First-principles data

crystal & space group & case & method & remark & lowest principal value of the elastic dipole (positive if it expands the crystal) (charge 0) [eV] & middle principal value of the elastic dipole (positive if it expands the crystal) (charge 0) [eV] & highest principal value of the elastic dipole (positive if it expands the crystal) (charge 0) [eV] \\
\hline
alpha-quartz germanium oxide & No. 152 & sulfur interstitial (S$_{\mathrm{i}}$), in the lowest form on its migration path & DFT-HSE06 & a rival form or path lies close; not checked against measurements & 2.2 & 5.7 & 11.4 \\